Simulation summary

Mg-substituted polar orthorhombic HfO2 with Mg on 6.25% of cation sites and 3.12% of the O sites vacant to compensate it, (001) layer biaxially strained by 0%, one Hf30Mg2O62 quasirandom cell, no configurational averaging
functional: r²SCAN+rVV10
unit-cell volume per cation site: 33.07 Å3
mean polar off-site displacement of the anion sublattice from fluorite: 0.249 angstrom
mean of the two in-plane normal stresses (positive in tension): 0.1 GPa

wurtzite Al0.67Sc0.33N co-doped with Zn (8.33% of cation sites) and Hf (8.33% of cation sites), 0 GPa, Al24Sc16Hf4Zn4N48 quasirandom supercell, single configuration
functional: r²SCAN+rVV10
unit-cell volume per cation site: 23.90 Å3
axial ratio: 1.489
internal parameter u averaged over the cell: 0.4041

AlN (wurtzite), Lu content 4.17% of cation sites, stress-free, single Al46Lu2N48 special quasirandom structure, collective polarization reversal through the hexagonal-BN-like intermediate
functional: r²SCAN+rVV10
transition-state volume per cation: 20.04 Å3
c/a ratio in the transition-state geometry: 1.298
theoretical band-gap energy (at the transition state): 3.69 eV

Sc-substituted polar orthorhombic ZrO2 with Sc on 6.25% of cation sites and 1.56% of the O sites vacant to compensate it, ε = -3% (biaxial), (001) film, Zr30Sc2O63 SQS supercell, uniform P reversal, spacer and polar layers trading places
functional: r²SCAN+rVV10
transition-state volume per cation: 32.50 Å3
theoretical band-gap energy (at the transition state): 4.11 eV

wurtzite AlN with Sc on 41.7% of the cation sites, with the dopants filling whole columns along c, stress-free, Al28Sc20N48 cell
functional: r²SCAN+rVV10
unit-cell volume per cation site: 23.51 Å3
axial ratio: 1.499
internal parameter u averaged over the cell: 0.4025

wurtzite AlN co-doped with Zn (8.33% of cation sites) and Hf (8.33% of cation sites), (0001) layer biaxially strained by -3%, one Al40Zn4Hf4N48 quasirandom cell, no configurational averaging
functional: r²SCAN+rVV10
unit-cell volume per cation site: 20.81 Å3
axial ratio: 1.666
internal parameter u averaged over the cell: 0.3752
mean of the two in-plane normal stresses (positive in tension): -14.1 GPa

polar orthorhombic (Pca21) ZrO2 with Ga on 6.25% of the cation sites and Ta on 6.25% of the cation sites, stress-free, one quasi-random Zr28Ga2Ta2O64 cell, lowest unconstrained path found for polarization reversal in 32 formula units
functional: r²SCAN+rVV10
transition-state volume per cation: 33.94 Å3
theoretical band-gap energy (at the transition state): 4.38 eV

HfO2 in the tetragonal P42/nmc phase with 9.38% scandium and 9.38% phosphorus substitution on the cation sublattice, 0 GPa, Hf26Sc3P3O64 quasirandom supercell, single configuration
functional: r²SCAN+rVV10
remark: the tetragonal cell is distorted, and is tetragonal only on average
unit-cell volume per cation site: 32.91 Å3